Computed values

## In substituting for As near the interface between HfO2 and In-terminated InAs(001), 1.1 Å into the InAs from interface 2, the lower cation-terminated (001) face of InAs against HfO2, at a site bonded to 4 In
HSE results
remark: one site in one model; one charge is only metastable; includes a wider rearrangement of the stack; not converged with the cell's size; this method missed its lab check
transition level above valence band of InAs (+4/+3): 0.83 eV
transition level below conduction band of InAs (+4/+3): -0.58 eV
transition level above valence band of amorphous HfO2 (+4/+3): 2.97 eV
transition level below conduction band of amorphous HfO2 (+4/+3): 2.58 eV
transition level above valence band of InAs (+4/+2): 0.36 eV
transition level below conduction band of InAs (+4/+2): -0.12 eV